Computed values

| compound | space group | functional | magnetocrystalline anisotropy K [MJ/m³] | magnetocrystalline anisotropy (MCA) [meV per magnetic atom] | μ₀H_K [T] | κ (magnetic hardness) | BH_max limit [kJ/m³] | spin magnetization μ₀M [T] |
|---|---|---|---|---|---|---|---|---|
| HgMnSe2 | R-3m, No. 166 | r2SCAN+SOC | 0.60 | 0.34 | 4.0 | 2.28 | 29 | 0.38 |